Calculated properties

We ran r2SCAN ΔSCF on r2SCAN+rVV10 geometries on an N atom (bonded to H and 2 C, and to Ti of the surface) of intact adsorbed HNEtMe on clean TiN(100) (surface concentration Γ = 0.86 nm⁻²) (remark: not checked against measurements) and found that its initial-state part of the N 1s shift (relative to N bonded to H and 2 C in gaseous HNEtMe, after adding the adsorbate-free surface's work function) is 1.52 eV.
We ran r2SCAN+rVV10 on a 0°-twist heterobilayer with MgBr2 above GaSe shifted laterally from AbbA BcA to AbbA CaB stacking (bottom-up stacking notation, uppercase anions, strained into a commensurate 1×1 cell) (remark: not checked against measurements) and found that its sliding barrier out of AbbA BcA stacking is 12.00 meV per unit cell, its sliding barrier per area (out of AbbA BcA stacking) is 0.973 meV/Å² and its barrier for layer sliding away from the AbbA CaB registry is 10.68 meV per unit cell.